Calculations on intermetallic Cr3Ni3Pd [Pbcm, orthorhombic] with r²SCAN yield a density of 8.51 g/cm³, an energy above competing phases of 79 meV/atom, a cohesive energy of 4.04 eV/atom and a states at Fermi level of 0.74 per eV per atom.

With r2SCAN+DMFT at 600 K with a fixed double counting, paramagnetic, we obtain for chromium aluminum carbide (CrAl3C3) [R3m, rhombohedral] (double counting: fixed, bands: r2scan, kelvin: 600) a paramagnet's gap by DMFT of 0.0 eV, a paramagnet's largest lasting local moment along one axis by DMFT of 1.69 μB and a largest instantaneous local moment along one axis by DMFT of 2.39 μB.

Calculations on bismuth titanium oxide (BiTi2O5) [C2/m, monoclinic] with r2SCAN+U+rVV10 yield a density of 6.14 g/cm³ and an energy above competing phases of 50 meV/atom.

With r2SCAN+rVV10, we obtain for O3SbTl [P-31c, trigonal] a density of 7.21 g/cm³, an energy above competing phases of -82 meV/atom and a cohesive energy of 4.17 eV/atom.

With r²SCAN, we obtain for the (0001) surface plane of scandium gallium vanadium nitride (Sc2GaVN2) [P63/mmc, hexagonal] a surface energy of 1.86 J/m².

Calculations on bismuth nickel hafnium oxide (Bi2NiHfO6) [P-1, triclinic] with r2SCAN+U+rVV10 yield a volume of 14.5 Å³ per atom.

Calculations on indium ruthenium oxide (InRuO3) [P-1, triclinic] (spin-paired calculation) with r²SCAN yield an energy of formation of -1.26 eV per atom.

With HSE, we obtain for GeO4Tc [Cmmm, orthorhombic] a net moment of 0.00 μB per atom.